Calculated properties

Task: estimate the DFT-r2SCAN result for ZnAl2B6 in P6/mmm (P6/mmm order with 50% unlike pairs).
Answer: average volume per atom 8.6 Å³/atom

Q: What does DFT-PBEsol give for Al3Se2S in C2/m (Immm order)?
A: The average volume per atom is 18.8 Å³/atom.

Task: estimate the PET-OMat-S (machine-learned potential) result for monoclinic La₂Mo₂C₃ in C2/m, No. 12.
Answer: formation energy from the elements -0.26 eV per atom

Q: What does DFT-HSE06 give for tetragonal Hf₃MnPd₁₂ in P4/mmm, No. 123 (+1.5% shear strain between [001] and [110])?
A: The DOS near EF (about ±0.4 eV) is 0.188 states/eV per atom, the spin polarization P close to the Fermi level is 1.72 %, the energy relative to the unstrained structure is 1.134 meV atom⁻¹ and the tangential stress is 1.540 GPa.

Task: estimate the MACE-MPA-0 (machine-learned potential) result for orthorhombic LiHfNO in Pmmn, No. 59 (remark: doubtful: the cell is unstable against strain in DFT).
Answer: bulk modulus B 149 GPa

Task: estimate the MACE-MPA-0 (machine-learned potential) result for tetragonal CaPdCl₄ in I4/mcm, No. 140.
Answer: stiffness matrix element C44 13.83 GPa and isotropic Poisson ratio (VRH) 0.340

Q: What does AM05 give for tetragonal Mg₃Lu₄Al in P4/mmm, No. 123?
A: The DOS near EF (about ±0.2 eV) is 0.825 states/eV per atom.

Task: estimate the DFT-HSE06 result for trigonal Sr₂CdZnO₂Te₂ in P3m1, No. 156.
Answer: calculated energy band gap 2.18 eV